Zn3CdSSe3 (R3m) | PBEsol (remark: doubtful) | density of electronic states g(E) within roughly 0.2 eV on either side of the Fermi level: 0.310 states/eV per atom
In3Au4Sn (Im-3m) | OFR2 | density of electronic states g(E) within roughly 0.2 eV on either side of the Fermi level: 0.377 states/eV per atom